Simulation summary

r2SCAN+rVV10 run on full-Heusler Ru2VGe(110) surface finished: vacuum work function = 4.61 eV
r2SCAN run on orthorhombic HfNb2Re(110) surface [Immm] finished: vacuum work function = 3.95 eV
r2SCAN run on triclinic CaAs2P(1-10) surface [P-1] finished: vacuum work function = 4.91 eV
r2SCAN+rVV10 run on rock-salt zirconium carbide(100) surface [Fm-3m] finished: vacuum work function = 4.17 eV; vs experiment: ZrC (Fm-3m): work function 3.8 eV
r2SCAN run on hexagonal Rh2Zn3Sn2(10-10) surface [P63/mmc] finished: vacuum work function = 4.50 eV
r2SCAN run on rhombohedral Ti3PtC(11-20) surface [R-3c] finished: vacuum work function = 2.79 eV
r2SCAN+rVV10 run on orthorhombic LaGaSn(010) surface [Cmcm] finished: vacuum work function = 2.70 eV
r2SCAN run on monoclinic FeNiSb4(10-1) surface [P2/m] finished: vacuum work function = 4.70 eV
r2SCAN run on FeRh5Ga4 [P4/mmm], (102) surface finished: vacuum work function = 4.18 eV
r2SCAN run on tetragonal Hf3Ge(120) surface [P42/n] finished: vacuum work function = 3.76 eV
r2SCAN run on orthorhombic Li3Sr2Sn5(101) surface [Ibam] finished: vacuum work function = 3.67 eV
PBEsol run on hexagonal Hf3SiN2(10-10) surface [P63/mmc] finished: vacuum work function = 3.12 eV
r2SCAN run on orthorhombic Ca3Pd4As4(121) surface [Immm] finished: vacuum work function = 3.85 eV
r2SCAN run on tetragonal Pd3Zn(213) surface [I4/mmm] finished: vacuum work function = 4.78 eV
r2SCAN+rVV10 run on tetragonal ScNbN2(110) surface [P4/mmm] finished: vacuum work function = 2.40 eV
r2SCAN run on monoclinic Ag8GaAl2(51-1) surface [C2/m] finished: vacuum work function = 4.59 eV
r2SCAN run on tetragonal Zr4PtGa(102) surface [P4/mcc] finished: vacuum work function = 3.57 eV
r2SCAN run on orthorhombic Ti3Rh5(201) surface [Pbam] finished: vacuum work function = 4.56 eV
PBEsol run on orthorhombic NbNiB3(170) surface [Cmcm], spin-restricted finished: vacuum work function = 4.78 eV
r2SCAN run on tetragonal NbBe4(100) surface [I4/mmm] finished: vacuum work function = 4.83 eV
r2SCAN run on cubic MgPd2Au(110) surface [Fm-3m] finished: vacuum work function = 4.47 eV
LDA run on AlB2-type zirconium diboride(10-12) surface finished: vacuum work function = 4.13 eV; vs experiment: ZrB2 (P6/mmm): work function 3.69 eV (extrapolated to 0 K from linear high-temperature dependence)
r2SCAN run on orthorhombic Mg3RhIn(110) surface [Cmcm] finished: vacuum work function = 3.59 eV
PBEsol run on ZrTi3 [P63/mmc], (21-32) surface finished: vacuum work function = 3.58 eV
r2SCAN run on tetragonal TaRh(101) surface [P4/mmm] finished: vacuum work function = 4.43 eV
r2SCAN run on monoclinic Sr8Fe3N8(11-1) surface [C2/m] finished: vacuum work function = 2.23 eV
r2SCAN run on Zr4Ti3 [P63/m], (10-12) surface finished: vacuum work function = 3.66 eV
r2SCAN run on tetragonal CdSnBi2(110) surface [I-42d] finished: vacuum work function = 4.29 eV
r2SCAN run on CsCl-type LaAg(211) surface finished: vacuum work function = 2.84 eV
r2SCAN run on tetragonal Ta5Mo4Co(001) surface [P4/mmm] finished: vacuum work function = 4.33 eV
r2SCAN+rVV10 run on MoTe [P63/m], (11-20) surface finished: vacuum work function = 5.10 eV
r2SCAN run on cubic Li2RhGa(110) surface [F-43m] finished: vacuum work function = 3.64 eV